Computed values

compound; symmetry; case; theory; remark; surface energy γ [J m-2]
V₅GeSi₂; Fmmm, No. 69; (011) face; r2SCAN; -; 2.45
Al₅Sb₃Te₃; Cm, No. 8; (010) face; r2SCAN+rVV10; -; 0.65
CoCe₂Sb₄; P4̄m2, No. 115; (001) face; r2SCAN+rVV10; -; 1.06
InAs₂Te; P4/mmm, No. 123; (210) face; r2SCAN+rVV10; perhaps lowered by a distortion; 0.17
GaHgLa; P6̄m2, No. 187; (101̄2) face; r2SCAN; perhaps lowered by a distortion; 0.86
La17LuSc6O36; P1; (-111) surface; r2SCAN; may be polar; 1.14
CaZrMoP₃O₁₂; R3c, No. 161; (112̄0) face; r2SCAN+U; perhaps lowered by a distortion; 1.26
Ni₉La₂Sb; Cmmm, No. 65; (101) face; r2SCAN; -; 1.61
Ga₇Pt₄La₃; C2/m, No. 12; (100) face; r2SCAN+rVV10; -; 1.35
HgAg₂GeTeSe₃; Cm, No. 8; (001) face; r2SCAN; -; 0.23
Pd₂LaSb₂; P4/nmm, No. 129; (100) face; r2SCAN; -; 0.79
ZnMo; Fd3̄m, No. 227; (111) face; r2SCAN; -; 1.41
AlZn₂Ti₅; P4/mmm, No. 123; (001) face; r2SCAN; -; 1.80
AlNiTa₄; P4/mcc, No. 124; (101) face, no spin; r2SCAN; -; 2.80
MnYB; Cmcm, No. 63; (151) face; r2SCAN; -; 0.93
CrHoO₃; Pnma, No. 62; (121) face; r2SCAN+U; -; 1.76